1. V_O–H complex near the interface of Al$_2$O$_3$ with As-terminated In$_{0.5}$Ga$_{0.5}$As(001), located 1.8 Å into the amorphous Al$_2$O$_3$ film from interface 1, the upper As-terminated (001) In$_{0.5}$Ga$_{0.5}$As surface: hybrid DFT (HSE06) (remark: one site in one model; one charge is only metastable; the glass itself may hold the carrier; this method missed its lab check) energy of the +1/0 transition level relative to the valence-band edge of In$_{0.5}$Ga$_{0.5}$As 0.66 eV, energy of the +1/-1 transition level relative to the valence-band edge of In$_{0.5}$Ga$_{0.5}$As 0.53 eV